Crystal, Space group, Case, Method, Result
Ni2Ge (dinickel germanide), #194, -, GGA-PBEsol, D(E) averaged from about 0.2 eV below to about 0.2 eV above E_F 0.642 states/eV per atom
Be4PdZn, #216, -, GGA-PBEsol, D(E) averaged from about 0.2 eV below to about 0.2 eV above E_F 0.163 states/eV per atom
TiSeTe, -, "atomically thin sheet, constrained to the MoSeTe lattice", GGA-PBEsol, D(E) averaged from about 0.2 eV below to about 0.2 eV above E_F 0.830 states/eV per atom
NbIrCoNi, Pmmm, -, GGA-PBE, D(E) averaged from about 0.2 eV below to about 0.2 eV above E_F 0.647 states/eV per atom; Fermi-surface average of v_F 2.857 10⁵ m/s; DOS spin polarization near E_F -45.85 %; largest local magnetic moment (spin contribution) 0.533 μB